When diffusion of the pair of substitutional S and a vacancy on Si sites along the (114)[1-10] symmetric tilt grain boundary in C11b WSi2 is calculated with r2SCAN (remark: not checked against measurements), the migration barrier in the easiest direction minus the bulk's, plus the segregation energy is -1.83 eV.